First-principles data

ωB97X-D3(BJ) run on the reactant complex of the gas-phase abstraction Al(CH3)2Cl + H → Al(CH3)2 + HCl, doublet finished: S − ΣS(free reactants) at 298 K, 1 bar = -81.0 J/(mol K), bond length d_Al–H of the additional bond between the two reacting species = 1.59 Å, Mayer bond order of the additional Al–H bond between the two reactants = 0.94, sum of Hirshfeld charges on the atoms of the first reactant = 0.17 e, summed atomic spin populations Σρ_spin of the reactant 1 fragment = 0.97
HSE06 run on interstitial oxygen near the Si₄O₅N₂/Si(001) heterointerface, 0.9 Å into the Si from interface 2, bonded to 2 Si at charge 0 (remark: one site in one model; shallow levels aren't counted) finished: single stable charge state over the full range of EF in the Si gap = 0.00 e
r2SCAN-D4//ωB97X-D3(BJ) run on the gas-phase ion-pair formation e⁻ + RhBr → Rh⁺ + Br⁻ + e⁻ (remark: not checked against measurements; an atom's spin-orbit lowering may be too small) finished: reaction threshold energy from thermochemistry at 0 K = 7.53 eV
r²SCAN run on In-Ga-Zn oxide (amorphous, 1:1:4 metal atomic ratio), 48 Zn atoms, pristine structure from quench run 2 (remark: such values missed their lab check; a learned potential made the glass) finished: all-site mean magnitude of C_Q (eQV_zz/h) for ⁶⁷Zn = 20.5 MHz, mean absolute ⁶⁷Zn quadrupolar coupling constant C_Q over the 42 sites coordinated by 4 O atoms = 21.1 MHz, mean absolute ⁶⁷Zn quadrupolar coupling constant C_Q over the 6 sites coordinated by 5 O atoms = 15.9 MHz
r2SCAN+rVV10//rev-vdW-DF2 run on adsorbed HCN on Al/Rh-terminated RhAl(110) (remark: the same calculation in rev-vdW-DF2 missed its lab check on binding energies) finished: adsorption free energy in the harmonic approximation at 200 °C and 10 Pa = -0.35 eV, adsorption free energy in the harmonic approximation at 300 °C and 10 Pa = -0.10 eV, adsorption free energy in the harmonic approximation at 400 °C and 10 Pa = 0.15 eV
ωB97M(2) with measured sublimation enthalpies run on reaction Ir(cod)Cp(g) + 13/2 N2H4(g) → Ir(s) + 13 HCN(g) + 15 H2(g), cod: 1,5-cyclooctadiene (remark: the same calculation in ωB97M-V missed its lab check) finished: reaction enthalpy ΔH at T = 298 K = 10.42 eV
r2SCAN+rVV10 run on amorphous HfO₂ film surface with an areal OH density of 6.7/nm², reaction [C4H11O3P]* + Ru(tmm)(CO)3 → [C4H11O3P]Ru(tmm)(CO)2* + CO (Ru(tmm)(CO)3 = tricarbonyl(trimethylenemethane)ruthenium) at a full inhibitor layer of butylphosphonic acid (bound by BuPO3H2 + OH* → PC4H10O3* + H2O; 3.3 per nm²), 1.19 nm² supercell (remark: one patch of a glass that a learned potential made) finished: d(Ru–O) of the reacting pair at the TS = 2.69 Å, d(Ru–C) of the reacting pair at the TS = 2.83 Å
LAK on r2SCAN geometries run on In-Ga-Zn oxide (amorphous, 1:2:1 metal atomic ratio), Ga atom (bonded to 4 O; 3.91 Å from the defect) at interstitial H (charge +1; as a hydroxyl; nearest metals Ga at 2.5 Å, In at 2.7 Å, Zn at 2.7 Å, In at 2.9 Å and Ga at 2.9 Å) (remark: such values missed their lab check; a learned potential made the glass; the sign means little, as η is near 1) finished: quadrupole interaction constant C_Q of the ⁷¹Ga nucleus = -13.2 MHz
harmonic transition-state theory on RPBE//rev-vdW-DF2 run on reaction SiCl2OC(CH3)(CHC(CH3)(O))* → acac* + SiCl2* on Ni/Si-terminated NiSi(010) (axes b < a < c), acac: acetylacetonate (remark: the barrier may be too low, as DFT didn't follow the whole path) finished: log10 of the forward rate coefficient in s⁻¹ at 200 °C = 7.1, log10 of the forward rate coefficient in s⁻¹ at 300 °C = 8.1, log10 of the forward rate coefficient in s⁻¹ at 400 °C = 8.8, log₁₀(k_−1/s⁻¹), reverse step, per site with θ = 1 for each reacting adsorbate, T = 300 °C = 4.5
rev-vdW-DF2 run on Al/Sc-terminated Al₃Sc(111) with one Sc atom 2.6 Å below the surface replaced by W (remark: this method missed its lab check on pure metals) finished: formation energy of substitutional W on the Sc site (referenced to the elemental solids) = 1.63 eV, segregation energy E_seg with respect to the same type of site at a depth of 4.9 Å (negative if this site is favoured) = -0.42 eV
HSE06 (partly with r2SCAN force constants) + T-matrix and Boltzmann transport run on 3C-SiC, La on the Si site (La_Si), charge state q = 0, spin S = 1/2, defect density 1×10²⁰ cm⁻³ (remark: the same calculation in r2SCAN missed its lab check; leaves out scattering by the defect's spin or reorientation; may not be converged in the phonon mesh; from a small supercell, whose images affect the defect strongly) finished: relative decrease in lattice thermal conductivity κL at room temperature = 71 %, additional thermal resistivity at room temperature = 4.5 m K/kW
RPBE//r2SCAN+rVV10 run on hydroxylated α-cristobalite SiO₂(101) with 4.9 single silanols per nm², reaction O-H* + SiH4 → O-SiH3* + H2 (first ligand exchange), 1.63 nm² surface cell (remark: not checked against measurements) finished: adsorption energy before reaction (negative if bound) = 0.12 eV, overall reaction energy, from separated reactants to separated products = -0.53 eV, E(adsorbed products) − E(separated reactants), before desorption = -0.59 eV, energy required to desorb the gaseous product = 0.05 eV
r2SCAN-D4/SMD//B3LYP-D4 run on wet-etch step in which aqueous HF₂⁻ breaks the Si-N bond of the SiCN cluster model Si(CH₃)₂(NH₂)-NHSiH₃, 3 added explicit waters, c(etchant) = 1 mol/L, along the associative path (remark: this method missed its lab check; the change with temperature is unreliable; probably overstates the barrier, as another protonated group would leave first; ωB97M-V's Si-N barriers are far below those from measured etch rates) finished: log10 of the Eyring rate constant per bond (s⁻¹) at 80 °C and 1 M etchant = 2.4
ωB97M-V//ωB97X-D3(BJ) run on gaseous GaH2(NMe3), name: dihydrido(trimethylamine)gallium finished: Ga 4p weight in the hole orbital created by vertical ionization = 59 %, Ga 4s weight in the hole orbital created by vertical ionization = 18 %, H 1s weight in the hole orbital created by vertical ionization = 14 %, ionized-orbital character not attributable to occupied free-atom shells (vertical ionization) = 7 %, rms radius of the orbital vacated by ionization without geometry relaxation = 1.8 Å
ωB97M-V//ωB97X-D3(BJ) run on gas-phase dissociative electron attachment e⁻ + SiH2(NCMe) → SiH(NCMe)⁻ + H, NCMe: acetonitrile (remark: not checked against measurements) finished: reaction threshold energy from thermochemistry at 0 K = 2.03 eV
PBEsol run on hydroxylated α-Al₂O₃(0001) slab bearing 15.3 bridging OH per square nanometer of surface, band of the symmetric Mo-F stretch of F bonded to Mo (mixed with the bend of OH bonded to two Al; one mode per cell) at the reacting site after the step O-H* + O-MoF5* → (O)2MoF4* + HF (earlier: MoF6 binds at O-H and loses F as HF), cell area 1.4 nm² (remark: such values missed their lab check in r2SCAN+rVV10; the product may have lower forms; less sure, as it couples to atoms that were held) finished: harmonic wavenumber = 605 cm⁻¹
ωB97M-V//ωB97X-D3(BJ) run on gaseous Hf(NH2)2(NMe2)⁻, anion of: diamido(dimethylamido)hafnium finished: multiplicity of the electronic ground state = 1
HSE06 run on vacant Ga site near the interface of pseudomorphic Al₀.₅Ga₀.₅N on GaN(0001), 6.0 Å deep in Al₀.₅Ga₀.₅N, from interface 2 (N-polar (0001̄) GaN against Al₀.₅Ga₀.₅N), 4-fold N coordinated (remark: one site in one model; a nearby site is lower; a lower state of another sort isn't counted; this method missed its lab check) finished: thermodynamic charge transition level ε(-2/-3) referenced to the GaN valence band maximum = 1.95 eV, thermodynamic transition level (-2/-3), energy below the conduction band edge of GaN = 1.26 eV, thermodynamic charge transition level ε(-2/-3) referenced to the Al₀.₅Ga₀.₅N valence band maximum = 2.42 eV, thermodynamic transition level (-2/-3), energy below the conduction band edge of Al₀.₅Ga₀.₅N = 1.73 eV
r2SCAN+rVV10 run on W(CO)₆ adsorbed on the clean Ru(0001) surface, adsorbed as the whole molecule, 0.99 per square nanometre (remark: at best metastable, as a reacted form is lower in r2SCAN+rVV10) finished: E_def(surface) = 0.41 eV, adsorbate distortion energy = 3.85 eV, ΔE_int of the deformed adsorbate and slab = -8.18 eV, E_ads,nl (nonlocal dispersion part of the adsorption energy) = -1.08 eV
r²SCAN run on AlMo₃ (No. 223), off-center C on Mo's site (remark: not checked against measurements) finished: ΔEf relative to the most stable C site (Mo-rich limit set by E_f = 0 for a native defect) = 1.94 eV, ΔEf relative to the most stable C site (Al-rich limit set by E_f = 0 for a native defect) = 1.25 eV, defect formation energy relative to the lowest-energy C site, with chemical potentials halfway between their extremes = 1.60 eV
r²SCAN run on Zr (No. 194), Ta on Zr's site at the I2 stacking fault on (0001) (remark: this method missed its lab check) finished: change in fault energy per 1% of sites, estimated for a dilute random solid solution = -8.4 mJ/m²
detailed balance with unit sticking on rev-vdW-DF2 run on MoOBr₄ on β-Mo₂N(001) with both Mo and N atoms in the terminating layer (remark: this method missed its lab check on binding energies) finished: lg(k_des/s⁻¹) at T = 200 °C = -49.8, lg(k_des/s⁻¹) at T = 300 °C = -37.9, lg(k_des/s⁻¹) at T = 400 °C = -29.7
r2SCAN+rVV10 run on clean Mo(110), reaction nPrCOOH → C4H7O* + O* + H* (in which further bonds part too; nPrCOOH = butanoic acid), 1.12 nm² supercell finished: Bader charge on the reacting H atom in the transition state = 0.14 e
ωB97M-V without VV10//ωB97X-D3(BJ) run on gaseous Mn(EtCp)2, name: bis(ethylcyclopentadienyl)manganese (remark: not checked against measurements; a ground state's spin is unsure) finished: α_iso (static, electronic) = 25.4 Å3